Computed values

[r2SCAN] Ca2Ir2Cu (space group Immm): field gradient Vzz (Ir) = 10.6 ×10²¹ V/m², field gradient's asymmetry (Ir) = 0.26
[HSE06 + spin-orbit coupling] Ba2LaSnS5 (space group Cmc21), holes: Seebeck coefficient at 300 K (doping 1e+18 per cm³) = 2 μV/K, Seebeck coefficient at 300 K (doping 1e+19 per cm³) = 2 μV/K, Seebeck coefficient at 300 K (doping 1e+20 per cm³) = 1 μV/K